Calculated properties

compound  space group  case  theory  remark  change in the relaxed work of separation per O atom (its segregation energy from the crystal to the new surface, negative if it embrittles) [eV]  relative change in the relaxed work of separation (from the pure crystal's) [%]  relaxed work of separation (both faces together) [J/m²]
Ir  Fm-3m  cleavage through a sheet of interstitial O in the (111) plane, 3.91 O per nm² or 1 per 4 primitive cells of the plane, neutral cell, cut between atomic planes 2.22 Å apart  PBEsol on rescaled r2SCAN geometries  not checked against measurements  -4.35  -51.6  2.58